| Compound | Symmetry | Theory | Result |
|---|---|---|---|
| Zn2Al3InO8 | R-3m | DFT (PBEsol) | hole mass (harmonic mean over directions) 1.767 m_e; shear modulus (Hill average) 90.69 GPa; Young's modulus (Hill average) 233.1 GPa; highest zone-centre vibration of the computed cell 689.8 cm⁻¹; energy of mixing from ZnAl2O4 and ZnIn2O4 in the Fd-3m structure 47.08 meV/atom; Poisson's ratio (Hill average) 0.285 |
| ScAl4Sb2P3 | P1 | DFT-LDA | hole mass (harmonic mean over directions) 0.529 m_e; energy of mixing from ScAl4P5 and ScAl4Sb5 in the I-4 structure 27.58 meV/atom |
| BeMgZn2S4 | P-42m, no. 111 | PBEsol+D3 | hole mass (harmonic mean over directions) 0.499 m_e |
| Be3MgSeTe3 | R3m | TM | hole mass (harmonic mean over directions) 0.452 m_e |